[ωB97M-V//ωB97X-D3(BJ)] gaseous BMe2(OAc), name: (acetato)dimethylborane (remark: not checked against measurements): vertical IP = 10.66 eV, adiabatic ionisation energy = 9.44 eV
[r²SCAN+rVV10] amorphous TiO2, one Ne atom, at one cell's bottleneck, in a ring of 5 Ti and 5 O atoms, centred 1.64 Å from the nearest atom of the undisturbed glass, closest contact Ne to O 2.23 Å (remark: not checked against measurements; a learned potential made the glass): permeation barrier (highest point on the lowest-barrier path through the glass, relative to the free gas) = 1.55 eV, migration energy Em (deepest site to the peak of the lowest-barrier path across the glass) = 1.60 eV, zero-point energy correction to the permeation barrier = 0.04 eV
[r2SCAN meta-GGA] low-density amorphous InGaZnO4 (4.75 g/cm³), O atom (bonded to 3 In; 3.89 Å from the defect) at interstitial H (charge -1; as a hydroxyl; nearest metals Ga at 2.4 Å, In at 2.5 Å, Zn at 2.7 Å, In at 2.9 Å and In at 3.0 Å) (remark: not checked against measurements; a learned potential made the glass; metals trap two of the electrons, and in HSE06 such forms are almost never as stable as charge +1; without the cell's charged background, about 0.2 eV higher per unit of positive charge; with the core hole its sign may differ): O 1s binding energy shift without final-state effects, relative to the O average in the defect-free film = -0.54 eV, initial-state O 1s core-level shift (CLS) from the same atom's binding energy in the pristine structure = 0.04 eV
[transition-state theory on rev-vdW-DF2//r²SCAN+rVV10] amorphous SiO2 with 4.1 OH per nm², bis(ethylcyclopentadienyl)ruthenium adsorbed on a full inhibitor layer of HCOOH (bound by HCOOH + OH* → CHO2* + H2O; 4.1 per nm²), less one molecule per cell,, 1.45 nm² cell, gas at 10 Pa (remark: not checked against measurements; one patch of a glass that a learned potential made; the slab has a lower form; with estimated vibrations): log10 of the equilibrium fractional coverage by the intact molecule at 250 °C, ignoring reactions = -7.9
[PBE0-D3(BJ)//ωB97X-D3(BJ)] vapor-phase B(CF3) splitting into one boron atom and CF3 (remark: not checked against measurements): ΔE_diss(0 K) = 3.19 eV
[r²SCAN+rVV10 on rescaled r²SCAN geometries] RuSi (space group Pm-3m), neutral Ru-site vacancy, Ru chemical potential set to that of the pure element (remark: not checked against measurements): defect formation enthalpy ΔHf = 2.1 eV
[PBEsol ΔSCF on r²SCAN+rVV10 geometries] amorphous Si3N4 with 4.3 NH2 and 4.3 NH per nm², C atom (in C2H4; bonded to 2 H and C, and to Si of the surface) of reacted C2H4 (inserted into a surface Si-N bond), coverage 0.86 per nm² (remark: its lab check passed, but had no case like this; one small patch, and a learned potential made the glass; the surface is metastable, as it has a lower form; other products may be lower): C 1s XPS peak position on a binding-energy scale zeroed at the adsorbate-free surface's vacuum level and calibrated with one measured line = 288.00 eV
[rev-vdW-DF2] the reaction SiHN(CH3)2* → SiN(CH3)2* + H* on Si-terminated MnP-type RhSi(011) (axes b < a < c) (remark: not checked against measurements): reaction energy with each species adsorbed separately = 0.41 eV
[RPBE//r²SCAN+rVV10] fivefold-coordinated site on the α-AlF3 (01-12) surface, ligand transfer F* + GaCl3 → Cl* + GaFCl2, which hands Cl to a top Al atom (originally bonded to 5 F), A = 1.92 nm² per surface cell (remark: not checked against measurements): initial-state adsorption energy E_ads (negative values indicate binding) = -0.12 eV
[RPBE] a Si dangling bond (backed by two Ge and one O) near the interface of HfO2/SiO2 on Si0.75Ge0.25(001) strained to Si, 0.4 Å into the Si0.75Ge0.25 from interface 4, the lower (001) face of Si0.75Ge0.25 against SiO2, total charge 0, reaction: Si-H + HF → Si-F + H2 (remark: one path at one site in one model; not checked against measurements): Ea,fwd = 1.68 eV
[r²SCAN + Kubo-Greenwood on PBEsol geometries] W (space group Im-3m), randomly placed interstitial N atoms, concentration of 3.0 per 100 host sites, no thermal vibrations, isotropic average (remark: not checked against measurements; spin-orbit coupling, which is left out, would probably raise it): residual electrical resistivity = 23.9 μΩ cm, ratio of residual resistivity ρ0 to defect content = 8.0 μΩ cm per % of sites
[ωB97X-D3(BJ)] gaseous HfCl4(NCMe)⁻, doublet, anion of: (acetonitrile)tetrachlorohafnium: ZPE correction = 1.362 eV